DFT results

Task: estimate the PBEsol result for 2H-CuYO2 (P63/mmc).
Answer: modulus of rigidity (Hill average) 34.96 GPa, Hill Young's modulus E_H 96.10 GPa, elastic tensor component C11 189.0 GPa, elastic tensor component C12 68.51 GPa and elastic tensor component C13 94.77 GPa

Q: What does PET-OMat-S (machine-learned potential) give for MgCs2SiTe4 (I-42m)?
A: The modulus of rigidity (Hill average) is 7.12 GPa, the Hill Young's modulus E_H is 18.44 GPa, the elastic tensor component C11 is 25.22 GPa, the elastic tensor component C12 is 9.75 GPa, the elastic tensor component C13 is 5.41 GPa and the elastic tensor component C33 is 45.92 GPa.

Q: What does PET-MAD-S 1.6 (machine-learned potential) give for Cu2GeSiAs4 (I-42m)?
A: The modulus of rigidity (Hill average) is 33.27 GPa, the Hill Young's modulus E_H is 87.13 GPa, the elastic tensor component C11 is 98.60 GPa, the elastic tensor component C12 is 58.25 GPa, the elastic tensor component C13 is 63.02 GPa and the elastic tensor component C33 is 126.3 GPa.

Q: What does PET-OMat-S (machine-learned potential) give for Zn6Cd2S5Se3 (P3m1)?
A: The modulus of rigidity (Hill average) is 24.89 GPa, the Hill Young's modulus E_H is 65.43 GPa, the elastic tensor component C11 is 92.31 GPa, the elastic tensor component C12 is 42.98 GPa, the elastic tensor component C13 is 35.98 GPa and the elastic tensor component C33 is 115.2 GPa.

Q: What does MACE-MPA-0 (machine-learned potential) give for Ni2CuSi (P4/mmm)?
A: The modulus of rigidity (Hill average) is 75.64 GPa, the Hill Young's modulus E_H is 200.2 GPa, the maximum zone-centre phonon frequency ω_max of the modelled cell is 290.9 cm⁻¹, the Poisson's ratio (Voigt–Reuss–Hill average) is 0.323, the polycrystalline P-wave velocity is 6.084 km s⁻¹ and the speed of sound (shear waves, polycrystal) is 3.110 km s⁻¹.

Task: estimate the PET-OMat-S (machine-learned potential) result for In2Pt2Sr (I4/mmm).
Answer: modulus of rigidity (Hill average) 18.92 GPa, Hill Young's modulus E_H 52.53 GPa, elastic tensor component C11 89.61 GPa, elastic tensor component C12 62.40 GPa, elastic tensor component C13 74.39 GPa and elastic tensor component C33 119.8 GPa

Task: estimate the PET-OMAD-S (machine-learned potential) result for In4P2AsSb (I-4).
Answer: modulus of rigidity (Hill average) 26.04 GPa, Hill Young's modulus E_H 67.21 GPa, elastic tensor component C11 75.84 GPa, elastic tensor component C12 42.15 GPa, elastic tensor component C13 42.41 GPa and elastic tensor component C33 75.21 GPa

Task: estimate the PET-OMAD-S+D3(BJ) (machine-learned potential) result for Y2Se2Te (Immm).
Answer: modulus of rigidity (Hill average) 24.67 GPa, Hill Young's modulus E_H 61.18 GPa, Poisson's ratio (Voigt–Reuss–Hill average) 0.240, polycrystalline P-wave velocity 3.687 km s⁻¹, speed of sound (shear waves, polycrystal) 2.157 km s⁻¹ and Debye temperature from elastic constants 231.7 K